| compound | space group | method | result |
|---|---|---|---|
| Ga3AgZr2 | No. 8 | r2SCAN meta-GGA | electrons per atom (filled shells, Zr 4d) 3.1; band centre from the Fermi level (filled shells, Zr 4d) -1.89 eV; electrons per atom (filled shells, Ag 4d) 9.6; band centre from the Fermi level (filled shells, Ag 4d) -5.70 eV; electrons per atom (filled shells, Ga 4s) 1.0; band centre from the Fermi level (filled shells, Ga 4s) -7.19 eV |
| Ir5MnNb2 | No. 38 | r2SCAN meta-GGA | states at the Fermi level per eV per atom of its element (Nb 4d) 0.29; states at the Fermi level per eV per atom of its element (Mn 3d) 0.46; states at the Fermi level per eV per atom of its element (Ir 5d) 0.31 |